Sm3Ga5O12 (Ia-3d): theory against experiment

### Shear modulus
| source | value | notes |
|---|---|---|
| r2SCAN | 86.8 GPa | calculated |
| lab | 85.06 GPa | garnet, 293 K, Hill average of single-crystal elastic constants, ultrasonic pulse |

### Poisson's ratio
| source | value | notes |
|---|---|---|
| r2SCAN | 0.29 | calculated |
| lab | 0.285 | garnet, 293 K, Hill average of single-crystal elastic constants, ultrasonic pulse |

### Longitudinal speed of sound
| source | value | notes |
|---|---|---|
| r2SCAN | 6.5 km/s | calculated |
| lab | 6.421 km/s | garnet, 293 K, Hill average of single-crystal elastic constants, ultrasonic pulse |

### C11
| source | value | notes |
|---|---|---|
| r2SCAN | 287 GPa | calculated |
| lab | 280.76 GPa | garnet, single crystal, 293 K |